DFT results

Task: estimate the PBEsol result for VB (I41/amd).
Answer: density of states within about 0.2 eV of the Fermi level 0.336 states/eV per atom

Q: What does LDA give for a (010)-cut slab of TiSi (around 8 angstroms thick, outermost titanium swapped out for tantalum)?
A: The density of states within about 0.2 eV of the Fermi level is 0.720 states/eV per atom.

Q: What does OFR2 give for Y3Sb2Te (P-3m1)?
A: The density of states within about 0.2 eV of the Fermi level is 0.318 states/eV per atom.

Q: What does TM give for the ZrMoGe(010) surface (Pnma) (t_film = 7.1 Å)?
A: The density of states within about 0.2 eV of the Fermi level is 0.600 states/eV per atom.

Task: estimate the HISS result for the Zr3Fe2Ir(110) surface (P4/mmm) (t_film = 9.0 Å).
Answer: density of states within about 0.2 eV of the Fermi level 0.373 states/eV per atom, spin polarisation near the Fermi level 32.77 % and largest spin moment on one atom 2.883 μB

Task: estimate the LDA result for the MnFeGe(010) surface (Pmmn) (t_film = 9.4 Å).
Answer: density of states within about 0.2 eV of the Fermi level 0.977 states/eV per atom, spin polarisation near the Fermi level -40.27 % and largest spin moment on one atom 3.378 μB

Task: estimate the HSE06 result for the BaPt2As2(100) surface (I4/mmm) (t_film = 6.7 Å) (remark: doubtful).
Answer: density of states within about 0.2 eV of the Fermi level 0.361 states/eV per atom

Q: What does PBEsol give for the ordered Sr0.5Ca2.5Zn2(110) surface (P4/mmm) (t_film = 5.2 Å) (remark: doubtful)?
A: The density of states within about 0.2 eV of the Fermi level is 0.847 states/eV per atom.

Q: What does LDA give for the Mo2CrRuN4(11-20) surface (P3m1) (t_film = 5.6 Å)?
A: The density of states within about 0.2 eV of the Fermi level is 0.631 states/eV per atom.

Q: What does HSE06 give for a (101)-cut slab of FePt4Pd (~11 Å thick)?
A: The density of states within about 0.2 eV of the Fermi level is 0.468 states/eV per atom, the spin polarisation near the Fermi level is -27.23 % and the largest spin moment on one atom is 3.719 μB.

Q: What does PBEsol give for the Sr2Ir2CuSi3(010) surface (Amm2) (t_film = 4.2 Å)?
A: The density of states within about 0.2 eV of the Fermi level is 0.403 states/eV per atom.

Q: What does r2SCAN give for the La2IrPd(110) surface (Fm-3m) (t_film = 7.6 Å) (remark: doubtful)?
A: The density of states within about 0.2 eV of the Fermi level is 0.581 states/eV per atom.

Task: estimate the optB88-vdW result for the (110) surface of WAu (Pm-3m) (18.1 Å film).
Answer: density of states within about 0.2 eV of the Fermi level 1.035 states/eV per atom

Q: What does HSE06 give for the YNbSi(100) surface (P4/nmm) (t_film = 11.9 Å)?
A: The density of states within about 0.2 eV of the Fermi level is 0.687 states/eV per atom.

Task: estimate the LDA result for a 2D slab of Ti2Te2P (R-3m) (1-layer slab).
Answer: density of states within about 0.2 eV of the Fermi level 0.475 states/eV per atom

Q: What does PBEsol give for the Pu2Rh2In(100) surface (P4/mbm) (t_film = 11.1 Å)?
A: The density of states within about 0.2 eV of the Fermi level is 2.985 states/eV per atom, the spin polarisation near the Fermi level is 79.60 % and the largest spin moment on one atom is 4.856 μB.